Calculated properties

- BePb3S4 (C2/m): HSE06 hybrid DFT formation enthalpy -0.56 eV per atom
- Zr3Cu2NiGa3 (P-62m): DFT-LDA (remark: doubtful: it includes the strain energy of another functional's geometry) formation enthalpy -0.57 eV per atom
- Sc$_7$AlN$_8$ (P4/mmm): PET-OMAD-S (machine-learned potential) formation enthalpy -1.97 eV per atom
- Hg2Zn4S5Se (R3m): r2SCAN meta-GGA formation enthalpy -0.69 eV per atom
- HfNb$_2$Au$_9$ (P$\bar{3}$m1): HSE06 hybrid DFT (remark: doubtful: a missing or small moment may come from starting with too little spin, or none) formation enthalpy 0.16 eV per atom
- HfSn$_2$S$_4$Se$_2$ (Cm): HSE06+D3(BJ) formation enthalpy -0.91 eV per atom
- Hf2CuAl (Amm2): rev-vdW-DF2 (remark: doubtful: it includes the strain energy of another functional's geometry) formation enthalpy -0.24 eV per atom
- Sc$_6$As$_3$TeSe$_2$ (C2/m): DFT (PBEsol) formation enthalpy -1.51 eV per atom